Calculated properties

HSE06 gives Ge4S3Se (space group Pmm2, no. 25) a calculated band gap E_g of 0.8 eV.
HSE06+BSE predicts that C7H3F2N (space group P21/m, no. 11) has a lowest direct exciton binding energy of 1.786 eV, an energy of the first bright exciton of 2.711 eV and a n(589 nm) with excitonic effects of 1.813.
MS-PBEl gives SrLiBi (space group P-6m2) a directional harmonic mean hole mass ⟨1/m_h*⟩⁻¹ of 0.343 m0.
PET-MAD-S 1.6 (machine-learned potential) predicts that the Au-Cu-In compound Au2CuIn (space group Fm-3m, no. 225) has an atomic volume of 17 Å³/atom.
PBEsol gives the strontium copper oxide Sr2Cu3O5 (space group Immm, no. 71) (-1.5% biaxial strain in the (001) plane) a calculated band gap E_g of 0.0 eV.
rSCAN predicts that Rb2GeSb2 (space group Ibam, no. 72) (remark: doubtful: it includes the strain energy of another functional's geometry) has a heat of formation of -0.4 eV atom⁻¹.
PET-OMAD-S (machine-learned potential) gives Rh4InAl3 (space group P4/mmm) a lowest optical phonon frequency at Γ (imaginary shown as negative) of 122.9 1/cm.
MACE-MPA-0 (machine-learned potential) predicts that the Ta-Mn-Pd compound Ta3Mn2Pd (space group P4/mmm, no. 123) has an atomic volume of 15 Å³/atom.
vdW-DF-cx gives the magnesium carbide Mg2C (space group Fm-3m, no. 225) an atomic volume of 14 Å³/atom.
LDA gives a sheet of In3Ga3Se4Te2 (remark: doubtful) an ionisation energy of 5.7 eV.
rev-vdW-DF2 gives the mercury telluride HgTe (space group Pnma, no. 62) a unit-cell parameter a of 9.299 Å, a lattice parameter b of 4.577 Å, a lattice parameter c of 6.265 Å, a ρ_calc of 8.175 g/cc and an average nearest-neighbor distance ⟨d_NN⟩ of 2.798 Å. In experiments on HgTe (coloradoite, F-43m), the density is 8.04 g/cm³ (average value).
r2SCAN predicts that the Zr-Cr-Ag compound Zr2CrAg (space group P4/mmm, no. 123) (-2% biaxial strain in the (001) plane) has a unit-cell parameter a of 3.159 Å, a lattice parameter c of 7.358 Å, a ρ_calc of 7.742 g/cc, an average nearest-neighbor distance ⟨d_NN⟩ of 2.817 Å, a shortest bond length from Cr to its first coordination sphere of 2.733 Å and a maximum distance from Cr to its first-shell neighbors of 2.733 Å.